Simulation summary

At the HSEsol level, the (100) surface plane of orthorhombic LiSrBi (Pnma, No. 62) (8.1-Å-thick slab) (remark: doubtful: the cells may differ in a second way, such as a distortion that only some of them made, so their differences needn't come from the stated change) shows a computed band gap of 0.87 eV.
According to PET-OMat-S (machine-learned potential), the (010) surface plane of orthorhombic ordered Mg0.5Cd0.5S (Pmmn, No. 59) (7.9-Å-thick slab) has a surface formation energy of 0.33 J/m^2.
According to r2SCAN, a neutral Se vacancy in CdZn2S2Se (R3m) (24-atom cell) has a computed maximum gap around the Fermi energy of 1.806 eV and a computed E_gap (HOMO-LUMO) of 1.806 eV.
At the MEAM (force field) level, orthorhombic VNi3 (Pmmn, No. 59) shows a lowest optical phonon frequency at Γ (imaginary shown as negative) of 158.6 1/cm.
At the r2SCAN level, the Pd_Mn^0 defect in tetragonal MnPd5Bi (P4/mmm, No. 123) (28-atom host supercell, chemical potentials taken from the elemental phases) (remark: doubtful: it includes the strain energy of another functional's geometry) shows a formation energy of 1.60 eV.
At the r2SCAN level, the (001) surface plane of monoclinic TaW2 (C2/m, No. 12) (12.1-Å-thick slab) shows an average nearest-neighbor distance of 2.717 angstrom, a distance between the top and bottom atomic planes of the slab of 10.86 angstrom and a shortest interatomic contact of 2.685 angstrom.
At the HSE06 level, the (111) surface plane of cubic VCr (Fd-3m, No. 227) (16.6-Å-thick slab) shows a work function φ of 4.07 eV.
At the r2SCAN level, the V_Si^0 defect (6-fold site) in triclinic Ni3Si4 (P-1, No. 2) (supercell of 35 atoms, under nickel-rich conditions) shows a formation energy of 1.62 eV.
At the AM05 level, the V_Cu^0 defect in cubic NbRhCu4 (F-43m, No. 216) (24 atoms per supercell) shows an electronic density of states near the Fermi level (within about 0.4 eV) of 0.445 states/eV per atom.
At the r2SCAN level, the (010) surface plane of orthorhombic GdSeO3Cl (Pnma, No. 62) (3.5-Å-thick slab) shows a largest on-site spin moment of 6.898 Bohr magnetons.
According to PBEsol, the (11-20) surface plane of rhombohedral NiF3 (nickel trifluoride) (R-3, No. 148) (9.6-Å-thick slab) has a work function φ of 8.30 eV.
At the PBEsol+D3 level, rhombohedral InGa2AlO6 (R-3, No. 148) shows a directionally averaged hole effective mass (harmonic mean) of 1.890 mₑ.
According to rev-vdW-DF2, tetragonal ZrTiPd (P4/mmm, No. 123) has an electronic density of states near the Fermi level (within about 0.2 eV) of 0.761 states/eV per atom.
At the LDA level, tetragonal Mo2CrPdN (P4/mmm, No. 123) shows an electronic density of states near the Fermi level (within about 0.4 eV) of 1.025 states/eV per atom, a spin polarization around the Fermi energy of 4.34 % and a largest on-site spin moment of 1.376 Bohr magnetons.
According to r2SCAN+D3(BJ), the Ga_Si defect (site 2 of 2) in tetragonal MgBeSi2As4 (I-4, No. 82) (1 of 10 replaced) has an energy of substitution of 0.17 eV.
At the r2SCAN level, tetragonal Mg2Rh2Zn (P4/mbm, No. 127) shows a cell parameter a of 6.488 angstrom, a c of 3.809 angstrom, a crystal density of 6.625 g/cm³, an average nearest-neighbor distance of 2.545 angstrom and a shortest interatomic contact of 2.498 angstrom.
At the PET-OMAD-S (machine-learned potential) level, tetragonal RhPd4Zn5 (P4/mmm, No. 123) shows a volume per atom of 13.5 Å3/atom.
According to HSE12s, ScHfZrZn3 (I4/mmm) has a volume per atom of 18.6 Å3/atom.
At the r2SCAN level, the Sc_Hf defect in cubic HfRu3C (Pm-3m, No. 221) (1 of 8 replaced) shows a cell parameter a of 4.059 angstrom, an average nearest-neighbor distance at the 12-coordinate dopant site of 2.891 angstrom and a volume change per atom of -0.035 %.
At the r2SCAN+rVV10 level, the V_Ni^0 defect in cubic NbCo4Ni (F-43m, No. 216) (24-atom host supercell, chemical potentials taken from the elemental phases) shows a formation energy of 2.11 eV.
According to optPBE-vdW, the Cl_Se defect in tetragonal Pd5HgSe (P4/mmm, No. 123) (1 of 4 replaced) (remark: doubtful: it includes the strain energy of another functional's geometry) has an energy of substitution of 1.35 eV.
According to HSE06+D3(BJ), a sheet of NiI3 (R-3) (2 layers) has a spin polarization around the Fermi energy of 95.88 % and a largest on-site spin moment of 1.419 Bohr magnetons.
According to PET-OMat-S (machine-learned potential), orthorhombic Al4InP2Sb3 (Imm2, No. 44) has a bulk elastic modulus of 56 GPa.
According to r2SCAN, the V_Co^0 defect (site 2 of 3) in orthorhombic Co5Ga3 (Cmmm, No. 65) (32 atoms per supercell) has an average displacement of first-nearest-neighbor atoms away from the defect site of -0.071 angstrom and a displacement d_max of the most displaced host atom of 0.090 angstrom.
At the HSEsol level, the (110) surface plane of tetragonal BaSr4Ca (P4/mmm, No. 123) (13.3-Å-thick slab) (remark: doubtful: it includes the strain energy of another functional's geometry) shows a surface formation energy of 0.37 J/m^2.
At the r2SCAN+rVV10 level, the Hf_Bi defect in pyroxene-type BiGaO3 (1 of 8 replaced) shows an energy of substitution of -4.55 eV.
At the r2SCAN level, monoclinic MoWNi4Si6 (Pm, No. 6) shows a mean Mo–neighbor distance (10 nearest neighbors) of 2.614 angstrom and a mean W–neighbor distance (10 nearest neighbors) of 2.618 angstrom.
According to HSE06, a (10-10) film of Zr6CO2 (about 15 Å thick (on the ordered crystal's own axes), with S for the outermost O) has a computed band gap of 0.00 eV.
At the r2SCAN level, monoclinic Ba3Sr3BiSb2Cl3 (Cm, No. 8) shows a shear sound speed (polycrystalline) of 1.450 km/s and a Debye temperature derived from elastic moduli of 143.6 K.
At the PET-OMat-S (machine-learned potential) level, Nb2W3Mo4 (P-3m1) shows a stiffness matrix element C44 of 122.2 GPa, an isotropic Poisson ratio (VRH) of 0.311, a polycrystalline P-wave velocity of 5.600 km/s, a shear sound speed (polycrystalline) of 2.933 km/s and a Debye temperature derived from elastic moduli of 384.6 K.
At the BLYP level, the Al_Cd defect (site 2 of 3) in monoclinic ordered Cd0.5Zn0.5Te (C2, No. 5) (1 of 9 replaced) (remark: doubtful: it includes the strain energy of another functional's geometry) shows an energy of substitution of 0.41 eV.
At the MACE-MPA-0 (machine-learned potential) level, the Sn_i^0 defect in cubic Ba2TiSnO6 (Fm-3m, No. 225) (30-atom host supercell, chemical potentials taken from the elemental phases) shows a formation energy of 8.28 eV.